DFT results

* LaBi(100) on top of ZnAs(100): r²SCAN+rVV10 (remark: this method failed a lab check: work of separation) work of separation W_sep 0.66 J m⁻²
* Y₂SiO₅(111̄) on top of Pt(111), which rearranged: r²SCAN+rVV10 (remark: this method missed its lab check) out-of-plane high-frequency dielectric constant of the film 3.34
* cubic CdS(100)/YCuO₂(112̄0) heterojunction: r²SCAN+rVV10 with HSE06 band edges VBM of CdS relative to YCuO₂ 0.03 eV, CBM of CdS relative to YCuO₂ -1.78 eV
* CdP₂(100) on top of BeO(101̄0): r²SCAN+rVV10 work of separation W_sep 0.43 J m⁻², minimum interfacial distance 2.50 Å, interfacial dipole energy 0.14 eV
* NbSn₂ contact to Cd₂SeTe(110): r2SCAN γ_int 0.78 J m⁻²
* In₀.₇₅Al₀.₂₅P/InAs₀.₂₅P₀.₇₅ heterojunction grown on InP(001): HSE06 + SOC CBM of InAs₀.₂₅P₀.₇₅ relative to In₀.₇₅Al₀.₂₅P -0.446 eV, VBM of In₀.₇₅Al₀.₂₅P relative to InAs₀.₂₅P₀.₇₅ -0.219 eV, calculated band gap of In₀.₇₅Al₀.₂₅P 1.759 eV, calculated band gap of InAs₀.₂₅P₀.₇₅ 1.094 eV
* Pmmn Cu3Al(100) on P-3m1 Ho2O2Se(0001): r²SCAN+rVV10 with HSE06 band edges (remark: this method failed a lab check: a barrier's change between two metals on one substrate; 4f levels left out) E_c − E_F at the interface 1.79 eV, E_F − E_v at the interface 1.17 eV
* Pm-3m Mg3NF3(100) on Fm-3m NiO(100): r²SCAN+rVV10 with HSE06 band edges VBM of Mg₃NF₃ relative to NiO 0.06 eV, CBM of Mg₃NF₃ relative to NiO 0.91 eV